First-principles data

| Formula | Method | Aluminum-hydrogen distance in the activated complex (bond being broken) [Å] | Transition-state imaginary-mode wavenumber with immobile slab atoms, sign dropped [1/cm] | net charge on the adsorbate at the saddle point (Bader partitioning) [e] | ZPE difference between transition state and initial state [eV] |
|---|---|---|---|---|---|
| H atom transfer from adsorbed AlH3 to the Al-terminated Ni2Al3(10-11) surface, leaving AlH2* | rev-vdW-DF2 | 2.89 | 369 | -1.33 | -0.07 |
| dissociation of adsorbed AlH2(N(CH3)3) into adsorbed AlH(N(CH3)3) and an adsorbed H atom on the Al/Ru-terminated (110) surface of RuAl | rev-vdW-DF2 | 2.34 | 323 | 1.05 | -0.03 |